compound; space group; case; functional; remark; result
amorphous In-Ga-Zn oxide (In:Ga:Zn = 1:2:1); -; O atom (neighbours Ga at 1.83 Å (which has 4 O), Ga at 1.86 Å (4 O), In at 2.14 Å (6 O)), defect-free, quenched sample 6; r²SCAN ΔSCF; "not checked against measurements; a learned potential made the glass"; core-level O 1s binding-energy shift (relative to its element's mean in the defect-free film) -0.09 eV
the reaction CH3CH2CH2CH3* → CH3CH2CH2CH2* + H* on Si-terminated TiSi(210) (axes b < c < a); -; -; RPBE//rev-vdW-DF2; the reactant is unbound in this method, so this means little; activation barrier from the adsorbed reactant 1.41 eV
gallium(III) nitride (GaN); -; defect pair of substitutional Mn on the Ga site and substitutional Zn on the Ga site, minimum-energy configuration at every charge state; HSE06 hybrid DFT; not checked against measurements; "relaxation volume (charge +1, Fermi level at the valence band top) 0.3 Å³; relaxation volume (charge +1, Fermi level at the conduction band bottom) 6.4 Å³; slope of the formation energy with tensile biaxial strain in the (001) plane (charge +1, Fermi level at the valence band top) -33 meV/%; slope of the formation energy with tensile strain under uniaxial stress along [100] (charge +1, Fermi level at the valence band top) -11 meV/%"
BN; F-43m; C on B's site next to C on B's site, charge +1, spin 1/2, about Cs symmetry, nucleus: B with 4 N at 1.55 to 1.60 Å, 2.56 Å from the atom with the most spin, mean of 2 alike; HSE06 hybrid DFT; in a test radical the isotropic part was over 25% off the all-electron value; "isotropic ¹¹B hyperfine coupling a 5.39 MHz; axial ¹¹B hyperfine coupling b (A∥ = a + 2b) 1.23 MHz"
pentatitanium trisilicide (Ti5Si3); P6_3/mcm; Nb_i migration; RPBE on r²SCAN geometries; not checked against measurements; "migration barrier (along [001]) 0.89 eV; migration barrier (in all three dimensions) 3.01 eV; solution energy at the highest saddle (against bulk Nb) 3.68 eV; energy of the true interstitial above the lowest form, where it takes a host atom's site 0.27 eV; migration barrier as a true interstitial, never resting on a host atom's site 0.62 eV"
a-InGaZnO (In:Ga:Zn = 2:1:1); -; "Ga atom (bonded to 4 O; 3.85 Å from the defect) at an O vacancy with one H 3.7 Å away (charge -1; as H on metal; the missing O was bonded to 1 In, 1 Ga and 1 Zn; the metals nearest to the vacant site are In at 2.2 Å, In at 2.6 Å, Ga at 3.3 Å, Zn at 3.6 Å and Ga at 3.8 Å)"; HSE06 on r²SCAN geometries; "such values missed their lab check; a learned potential made the glass; it may ionize in a larger cell; metals trap two of the electrons, and in HSE06 such forms are almost never as stable as charge +1; includes a lasting rearrangement of the glass"; quadrupole coupling C_Q of ⁷¹Ga 10.5 MHz
GeH3-H + H2O2 + F⁻ reaction in water oxidizing the Ge-H bond; -; 3 extra explicit H2O, preassociated etchant at 1 mol/L, concerted oxidation; PBE0-D3(BJ)/SMD//B3LYP-D4; this method missed its lab check; "Gibbs energy of the reactant complex relative to the separated reactants (25 °C) 17.3 kJ/mol; Gibbs energy of the transition state relative to the separated reactants (Ge-O forms, H-O forms, Ge-H breaks, O-O breaks and H transfer, 25 °C) 153.4 kJ/mol; Gibbs energy of the product complex relative to the separated reactants (25 °C) -335.2 kJ/mol"
m-zirconium dioxide; -; defect pair of substitutional Ti on the Zr site and an O vacancy, charge 0, spin 1, on the O site with 3 Zr at a mean 2.09 Å, about C1 symmetry, nucleus: O with 4 Zr at 2.10 to 2.28 Å, 4.92 Å from the atom with the most spin; DD-PBE0 on HSE06 geometries; the sign means little, as η is near 1; quadrupole coupling eQVzz/h of ¹⁷O 0.65 MHz
clean (110)-oriented GaAs surface; -; "reaction PH3(g) → PH2* + H* (dissociative adsorption; PH2 goes to the Ga atom and H to the As atom) at two top atoms that face each other across a trough (bare Ga and bare As), A = 1.35 nm² per surface cell"; HSE06-D3(BJ)//r²SCAN+rVV10; r2SCAN+rVV10 missed its lab check on barriers; "activation barrier (from the adsorbed state) 0.69 eV; transition-state energy (relative to the separated reactants) -0.27 eV; reverse barrier 0.15 eV"
monoclinic HfO2, space group P21/c, doped with erbium (6.25% of cation sites) and containing 1.56% compensating oxygen vacancies; -; coherent with the (001) plane of the polar phase at 0% biaxial strain, in its own most stable orientation, one SQS supercell (Hf30Er2O63); r²SCAN+rVV10; not checked against measurements; energy relative to the polar Pca21 film -26.1 meV per formula unit
the aqueous cleavage of the Si-Si bond of Si(OH)3-Si(GeH3)3 (a cluster model of SiGe) by HF; -; 3 further explicit waters, etchant at 1 mol/L, associative path; ωB97M-V/C-PCM//B3LYP-D4; this method missed its lab check; "Gibbs energy of the reactant complex relative to the separated reactants (25 °C) 28.0 kJ/mol; Gibbs energy of the first transition state relative to the separated reactants (Si-F forms and H transfer, 25 °C) 66.4 kJ/mol; Gibbs energy of the first intermediate relative to the separated reactants (adduct, 25 °C) 42.5 kJ/mol; Gibbs energy of the second transition state relative to the separated reactants (Si-Si breaks, 25 °C) 67.5 kJ/mol; Gibbs energy of the second intermediate relative to the separated reactants (with the bond broken and a new group on the center, 25 °C) 46.4 kJ/mol; Gibbs energy of the third transition state relative to the separated reactants (3 H transfers, 25 °C) 61.5 kJ/mol"
hydroxylated monoclinic HfO2(-111), with 2.3 terminal OH and 2.3 bridging OH per nm²; -; "C atom (bonded to 3 H and C; one of 3 alike) of intact adsorbed tBuNH2, coverage 0.76 per nm²"; r²SCAN on r²SCAN+rVV10 geometries; -; "Bader charge of C (ground state) 0.03 e; Bader charge of C (with the core hole, counting its charge) -1.11 e; adsorbate's gain of Bader electrons with the core hole (which overstates the charge transfer) 0.09; range of the initial-state C 1s shifts over the like atoms (highest less lowest) 0.13 eV"